| Formula | Space group | Case | Method | Remark | μ_e along the stress axis at 300 K [cm2/V·s] | Directionally averaged hole mobility at 300 K [cm2/V·s] | Hole mobility along the stress direction at 300 K [cm2/V·s] | Mean hole mobility transverse to the applied stress at 300 K [cm2/V·s] |
|---|---|---|---|---|---|---|---|---|
| Sc3InN4 | P4/mmm | +1% uniaxial strain along [001] | PBEsol on HSE06 bands + SOC | doubtful | 0.101 | 168.2 | 19.86 | 242.3 |